RPBE predicts that the (0001) surface plane of hexagonal TcRu3 in P63/mmc has a RPBE adsorption energy of CO of -1.707 eV.

HSE06 with spin-orbit coupling where it matters, at 300 K predicts that chalcopyrite AgGaS2 in I-42d has a valence-band DOS effective mass md* from HSE06 of 1.13 m_0.

hybrid DFT (HSE06) predicts that rhombohedral In2SnBr6 in R3 has a theoretical Eg^dir of 3.22 eV.

DFT (r2SCAN) predicts that tetragonal DyPt4As3 in P4/mmm has a formation energy per atom of -0.53 eV atom⁻¹.